Calculated properties

Crystal & Symmetry & System & Method & Remark & Result \\
\hline
HfGe3O8 & P2 & - & DFT-r2SCAN & - & optical transition energy (median) 10.64 eV; mixing enthalpy with respect to Pbcn GeO$_{2}$ and Pbcn HfO$_{2}$ 40.42 meV/atom \\
Gd$_{2}$SCl$_{4}$(001) surface & C2/c & 6.8 Å slab & DFT-PBEsol & - & largest local spin magnetic moment μ$_{spin}$ 6.916 Bohr magnetons \\
MgZrN$_{2}$ & I4$_{1}$/amd & - & DFT-r2SCAN & - & ΔE$_{f}$ -1.61 eV/atom \\
Zr$_{5}$Rh$_{4}$Cu(110) surface & P4/mmm & 9.3 Å slab & DFT-HSE06 & doubtful: it includes the strain energy of another functional's geometry & γ$_{surf}$ 1.49 J/m² \\